Simulation summary

[LAK ΔSCF on r²SCAN geometries] amorphous In-Ga oxide (In:Ga = 1:1), O atom (neighbours Ga at 1.87 Å (which has 4 O), Ga at 1.89 Å (5 O), In at 2.02 Å (5 O)), defect-free, quenched sample 3 (remark: not checked against measurements; a learned potential made the glass): core-level O 1s binding-energy shift (relative to its element's mean in the defect-free film) = 0.06 eV
[HSE06 ΔSCF on r²SCAN geometries] amorphous indium zinc oxide with an atomic In:Zn ratio of 1:3, O atom (neighbours Zn at 1.97 Å (which has 4 O), Zn at 2.00 Å (4 O), Zn at 2.05 Å (4 O), Zn at 2.16 Å (4 O); 1.97 Å from the defect) at an O vacancy (charge +2; the missing O was bonded to 2 In and 2 Zn; nearest metals Zn at 1.8 Å, Zn at 2.4 Å, In at 2.6 Å, Zn at 2.6 Å and In at 2.7 Å) (remark: not checked against measurements; a learned potential made the glass; without the cell's charged background, about 0.2 eV higher per unit of positive charge): core-level O 1s binding-energy shift (relative to its element's mean in the defect-free film) = 0.63 eV
[LAK ΔSCF on r²SCAN geometries] amorphous multicomponent oxide with In, Ga and Zn cations in a mole ratio of 4:1:1, O atom (of a hydroxyl; neighbours Zn at 1.92 Å (which has 5 O), In at 2.26 Å (5 O); H at 0.974 Å; 0.97 Å from the defect) at interstitial H (charge -1; as a hydroxyl; nearest metals Zn at 2.5 Å, In at 2.8 Å, In at 2.8 Å, Ga at 3.0 Å and Ga at 3.1 Å) (remark: a learned potential made the glass; it may ionize in a larger cell; metals trap two of the electrons, and in HSE06 such forms are almost never as stable as charge +1; without the cell's charged background, about 0.2 eV higher per unit of positive charge): core-level O 1s binding-energy shift (relative to its element's mean in the defect-free film) = 0.59 eV
[PBEsol ΔSCF on HSE06 geometries] amorphous Al2O3 on an amorphous InGaZn4O7 substrate, O atom (bonded to 4 Zn at 1.94 to 2.03 Å; 1.8 Å into the amorphous InGaZn4O7 from the interface) in a stack (remark: atoms' shifts narrowly missed their lab check; one small model of the interface): core-level O 1s binding-energy shift (relative to the mean line inside the amorphous InGaZn4O7) = 0.98 eV, initial-state part of the O 1s shift (relative to the mean line inside the amorphous InGaZn4O7) = 0.86 eV, final-state (screening) part of the O 1s shift (relative to the mean line inside the amorphous InGaZn4O7) = 0.12 eV